DFT results

When Se (space group #55) is calculated with DFT (LDA), the density of electronic states g(E) within roughly 0.2 eV on either side of the Fermi level is 0.492 states/eV per atom.
We ran DFT-PBE on CrIr₃ (space group #221) and found that its V/N is 14 Å³ per atom.
We ran DFT-PBE on Sr₃Hf₃Al₁₆ (space group #12) (-3% biaxial strain in the (001) plane, other dimensions held) and found that its density of electronic states g(E) within roughly 0.4 eV on either side of the Fermi level is 0.369 states/eV per atom and its half-trace of the in-plane stress tensor (compression negative) is -6.646 GPa.
Measurements on unstrained Si3N4 (c (cubic), Fd-3m) find a band gap of 4.8 eV. We ran DFT-PBE on willemite-II Si₃N₄ (space group #220) (+3% biaxial strain in the (001) plane, other dimensions held) and found that its theoretical minimum direct band gap is 3.923 eV.
We ran MACE-MPA-0 (machine-learned potential) on Ti₄C₃N (space group #166) and found that its V/N is 10 Å³ per atom.
In experiments on Ni (Fm-3m), the saturation moment per atom is 0.6 μB (bulk value). When Ni is calculated with DFT-PBE, the net magnetization is 0.6 μ_B/atom.
When a sheet of VWSe4 (+4% biaxial strain in its plane) is calculated with DFT-PBEsol, the theoretical bandgap is 0.0 eV.
When GeBi₄Te₇ (space group #164) is calculated with rev-vdW-DF2, the orientationally averaged effective hole mass (harmonic average) is 0.086 m0.